Calculated properties

When the reaction CF3C(O)CC(O)CF(O)O* → CF3C(O)CC(O)CFO* + O* on Cu(111) is calculated with harmonic transition-state theory on RPBE//rev-vdW-DF2, the log10 k_fwd (s⁻¹) at 200 °C is 12.3, the log10 k_fwd (s⁻¹) at 300 °C is 12.4, the log10 k_fwd (s⁻¹) at 400 °C is 12.6 and the log10 of the reverse reaction rate per site in s⁻¹ at unit coverages and 300 °C is 5.7.
We ran r²SCAN+rVV10//rev-vdW-DF2 on CHNH2* dissociation to CNH2* + H* at the (10-15) surface of ruthenium (remark: the same calculation in rev-vdW-DF2 missed its lab check) and found that its ETS − EIS, with the adsorbed reactant as initial state is 0.20 eV.
When B_Se in 2H-tungsten diselenide [P6_3/mmc] is calculated with HSE06 hybrid DFT, the 300 K emission peak width (FWHM) for capture of a CBM electron by the 0 charge state is 0.18 eV.
When Rh–Si vacancy pair in RhSi (rhodium silicide) [Pnma] is calculated with r2SCAN meta-GGA (remark: this method missed its lab check on diffusion in compounds; a lower path may exist), the defect formation energy plus migration barrier along the c axis, stoichiometric crystal at 300 °C is 5.55 eV.
We ran optB88-vdW//rev-vdW-DF2 on CH3CH(CH3)OH* dissociation to CH3CH(CH2)OH* + H* at the (110) surface of molybdenum (remark: not checked against measurements) and found that its ΔrE for separately adsorbed species is -0.44 eV.
When ZrO2 (polar orthorhombic Pca2₁) doped with La on 12.5% of the cation sublattice and charge-balanced by vacancies on 3.12% of O sites (zero external stress, random alloy modelled by one Zr28La4O62 SQS) is calculated with HSE06 hybrid DFT (remark: not checked against measurements; the polar phase is strongly distorted), the cell parameter a is 5.281 Å, the b-axis lattice constant is 5.134 Å and the cell length c is 5.191 Å.
We ran ωB97M-V//ωB97X-D3(BJ) on the gas-phase dissociation ZrCl2(OtBu)⁺ → ZrCl2⁺ + OtBu (remark: not checked against measurements) and found that its energy of dissociation at 0 K is 5.64 eV.
We ran HSE06 on r²SCAN+rVV10 geometries on ZrO2 (polar orthorhombic Pca2₁) doped with Ba on 3.12% of the cation sublattice and charge-balanced by vacancies on 1.56% of O sites (coherent with the (111) plane of the polar phase at 0% biaxial strain, in its own most stable orientation, one SQS supercell (Zr31BaO63)) (remark: not checked against measurements) and found that its energy relative to the polar orthorhombic Pca2_1 film is 0.0 meV per formula unit.
We ran HISS on a Si dangling bond (backed by two Si and one O) near the interface of HfO2/nitrided SiO2 on Si(001) (0.4 Å into the Si from interface 4, the lower (001) face of Si against SiO2) (remark: one site in one model; the same calculation in HSE06 failed its lab check) and found that its thermodynamic charge-state transition energy (+1/0) from the top of the silicon valence band is 0.34 eV.
When a bilayer of MoSSe (Se-Mo-S from the bottom) on MoSe2 with its upper layer shifted 7/12 of the cell's long diagonal from AbA AbA stacking (sites lettered from the bottom, anions in capitals, strained to a common lattice, AbA BcB is at 1/3) is calculated with r²SCAN+rVV10 (remark: not checked against measurements), the relative energy with respect to AbA BcB stacking is 7.55 meV per unit cell, the vertical distance between the nearest atomic planes of adjacent layers is 3.343 Å and the electrostatic potential of the top vacuum region relative to the bottom one is -702.7 mV.
We ran rev-vdW-DF2 on a pseudomorphic Co overlayer on Cu(100) (remark: the same calculation in r2SCAN+rVV10 missed its lab check on wetting) and found that its ΔEf (ML 1) per atom vs. unstrained bulk metal, negative for wetting is 0.73 eV, its energy per atom to add ML 2, referenced to strain-free bulk metal is -0.09 eV, its energy per atom to add ML 3, referenced to strain-free bulk metal is 0.10 eV, its change in surface free energy from the first ML at 0 K, with the metal chemical potential set to the bulk metal is 1.79 J/m^2, its binding energy per atom of the first monolayer relative to free atoms (positive = bound) is 4.44 eV and its energy per atom to bury the first monolayer beneath the top substrate layer is -0.31 eV.
We ran r2SCAN meta-GGA on N_C in 3C-silicon carbide (charge state +1) and found that its d(N–Si) for the 4 closest Si atoms is 1.91 Å and its N–Si stretching force constant for the 4 nearest Si neighbors is 3.8 eV/Å².
When gaseous TiOBr (name: bromooxotitanium) is calculated with ωB97X-D3(BJ), the Hirshfeld charge on Ti is 0.73 e, the Hirshfeld charge on O is -0.44 e, the Hirshfeld charge on Br is -0.28 e, the net Hirshfeld spin population at the Ti site is 1.04, the net Hirshfeld spin population at the O site is -0.05 and the net Hirshfeld spin population at the Br site is 0.01.
When one Ne atom in a-SiCN:H with 21 at.% H (modeled as Si46N32C26H28) (at the bottleneck of one simulation cell, in a ring of 6 Si, 3 C and 3 N atoms, centered 0.69 Å from the nearest atom of the unperturbed glass, shortest contact Ne–H 2.15 Å) is calculated with PBE0-D3(BJ) on r²SCAN+rVV10 geometries (remark: not checked against measurements; the glass is a bond-switching model; bonds of the glass change), the ETS − E_gas for permeation (TS: highest point of the easiest path through the glass, gas: free-gas reference state) is 1.71 eV.
We ran HSE06 ΔSCF on r²SCAN+rVV10 geometries on an F atom (bonded to Mo; one of 5 alike) of intact adsorbed MoF6 on a-HfO2 functionalized with OH at 6.7 groups/nm² (θ = 0.84 nm⁻²) (remark: its lab check passed, but had no case like this; one small patch, and a learned potential made the glass; partly dissociated, with a bond stretched by over 18%; a bond of the surface opens) and found that its BE(F 1s) relative to E_vac of the surface prior to adsorption (single-line experimental calibration) is 689.40 eV.
We ran PBE0-D3(BJ) on the gas-phase reaction Al(NiPr2)3 → Al(NHiPr)(NiPr2)2 + propene (remark: not checked against measurements) and found that its enthalpy of reaction at 298 K is 42.8 kJ mol⁻¹ and its reaction entropy at 298 K and 1 bar is 216 J/(mol K).
When the reaction Ni(cyclo[CCHCHCHCH])* → Ni* + cyclo[CCHCHCHCH]* on Ni/Si-terminated NiSi(111) is calculated with harmonic transition-state theory on r²SCAN+rVV10//rev-vdW-DF2 (remark: the same calculation in rev-vdW-DF2 missed its lab check on barriers; the saddle is mainly another motion than the bond's breaking), the log10 k_fwd (s⁻¹) at 200 °C is 1.6, the log10 k_fwd (s⁻¹) at 300 °C is 3.6, the log10 k_fwd (s⁻¹) at 400 °C is 5.0 and the log10 of the reverse reaction rate per site in s⁻¹ at unit coverages and 300 °C is 5.4.
When gaseous Pt(OAc) (name: (acetato)platinum) is calculated with binary-encounter-Bethe (BEB) theory on Hartree-Fock orbitals with an ωB97M-V threshold (remark: not checked against measurements; its ionization threshold is unsure; Hartree-Fock's electronic state may differ from DFT's), the electron-impact TICS at 10 eV is 0.0996 Å², the electron-impact TICS at 12 eV is 0.531 Å², the electron-impact TICS at 15 eV is 1.85 Å², the electron-impact TICS at 20 eV is 4.54 Å², the electron-impact TICS at 30 eV is 8.64 Å² and the electron-impact TICS at 50 eV is 12.3 Å².
When Ta_La in A-type lanthana is calculated with r2SCAN meta-GGA (remark: this charge state isn't settled), the nearest-neighbour Ta–O distance, charge state -2 is 1.95 Å and the Ta dopant offset from the lattice site at q = -2 is 0.46 Å.
We ran PBEsol (partly with r²SCAN force constants) + T-matrix and Boltzmann transport on Ni_i in zinc blende aluminum arsenide [F-43m] (neutral defects at 1e20 cm⁻³) (remark: the same calculation in r2SCAN missed its lab check; rough, as an atom is too loosely held to be harmonic) and found that its relative decrease in lattice thermal conductivity κL at 300 K is 59 % and its defect-induced thermal resistivity at 300 K is 21 m K/kW.
When the gas-phase ion-pair formation e⁻ + n-C6H14 → CH3CH2CH2CH2CH2⁺ (rearranged) + CH3⁻ + e⁻ (parent molecule: hexane) is calculated with r²SCAN-D4//ωB97X-D3(BJ) (remark: not checked against measurements), the thermochemical reaction threshold ΔE(0 K) is 10.49 eV.
We ran CCSD(T)//ωB97X-D3(BJ) on the gas-phase ionizing electron–SiH2(NiPr2) collision yielding SiH2 + NiPr2⁺ + 2e (fragment ion rearranged) (remark: not checked against measurements) and found that its thermochemical reaction threshold ΔE(0 K) is 8.03 eV.
We ran LDA on r²SCAN geometries on slip by 1/2[1-10] on the (110) plane in AlSb (aluminum antimonide) [F-43m] (remark: not checked against measurements) and found that its unstable stacking-fault energy, relaxed only along the normal is 1098 mJ/m².
We ran LC-ωPBE-D3(BJ)/SMD//B3LYP-D4 on the aqueous cleavage of the Ti-O bond of Ti(OH)2F-OTi(OH)3 (a cluster model of TiO2) by H2O2 (keeping its O-O bond) (3 further explicit waters, etchant at 1 mol/L, a path on which the metal first binds the new group) (remark: this method missed its lab check; the metal has fewer neighbors than in many solids, so may react far more easily than its film; the metal may hold too few waters; ωB97M-V's barriers on metals are below measured ones; forms with a further bridge, which can be much lower, were left out) and found that its Gibbs energy of activation at 25 °C taken as the largest increase from the reactants or any preceding minimum is 41.7 kJ mol⁻¹ and its log10 k (Eyring, per bond, k in s⁻¹, 25 °C, 1 M etchant) is 5.5.